rocksalt strontium polonide by PBEsol → mean clamped-ion dielectric constant 7.214, long-wavelength refractive index n$_{∞}$ averaged over polarisation directions 2.686, birefringence Δn (n$_{e}$ − n$_{o}$) 0.000
(100) Cs$_{2}$TcBr$_{4}$I$_{2}$ surface [I4/mmm], film thickness 15.5 Å by r2SCAN → density of states N(E) averaged over approximately E$_{F}$ ± 0.2 eV 1.541 states/eV per atom
(100) Cs$_{2}$RuO$_{2}$Cl$_{4}$ surface [I4/mmm], film thickness 14.5 Å by HISS+SOC → conduction band minimum below the vacuum level 4.6 eV
(001) Ti$_{6}$AuGa$_{5}$ surface [Immm], film thickness 11.8 Å by HSE06 (remark: doubtful: it includes the strain energy of another functional's geometry) → E$_{surf}$ 1.7 J m⁻²
Hf4NbN4 [I4/m], (001) surface, 6.8 Å film by HSEsol (remark: doubtful: it includes the strain energy of another functional's geometry) → E$_{surf}$ 1.9 J m⁻²
InGaAl4P6 [P3m1], neutral P vacancy (site 6 of 6), 36-atom cell by TASK → largest local spin magnetic moment μ$_{spin}$ 0.090 μB
TbAl2Ge2 [P-3m1] by PBEsol → density of states N(E) averaged over approximately E$_{F}$ ± 0.2 eV 1.642 states/eV per atom, spin polarization near E$_{F}$ -85.09 %, largest local spin magnetic moment μ$_{spin}$ 5.764 μB
Sn$_{4}$BiTe$_{5}$ [I4/m], iodine atom occupying a tellurium lattice site (next to 1 Bi and 5 Sn), 1-in-15 replacement by PBEsol → density of states N(E) averaged over approximately E$_{F}$ ± 0.4 eV 0.432 states/eV per atom